When Cd2Al2Se5 (P-3m1, no. 164) is calculated with PBEsol+D3(BJ), the mean electron effective mass is 0.13 m_e.

We ran LDA on ZnCd3Se4 (P-43m) (remark: doubtful: it includes the strain energy of another functional's geometry) and found that its formation energy is -0.6 eV/atom.

We ran HSE06 on La2AuGe (Fm-3m, no. 225) (in the unit cell of La2ZnGe) and found that its density of states within about 0.2 eV of the Fermi level is 0.978 states/eV per atom and its mean Fermi velocity is 2.698 10⁵ m/s.

We ran HSE06 on Mg2ScPb (P4/mmm) and found that its elastic constant C13 is 25.83 GPa, its elastic constant C33 is 91.90 GPa, its elastic constant C44 is 44.41 GPa, its Poisson's ratio (Hill average) is 0.206, its longitudinal speed of sound in a polycrystal is 4.397 km/s and its transverse speed of sound in a polycrystal is 2.674 km/s.

We ran HSE06 on Ir3Ga (Cmmm, no. 65) and found that its computed band gap is 0.0 eV.

When MgGaBi (F-43m, no. 216) is calculated with PBEsol, the formation energy is 0.0 eV/atom.

We ran PBEsol on PtAl3 (P21/m) and found that its electron-phonon coupling constant λ is 0.595 and its electrons' mean free path at 300 K is 6.736 nm.

When Cd5SSe4 (I-4m2) is calculated with HSE06, the computed smallest direct gap is 1.585 eV.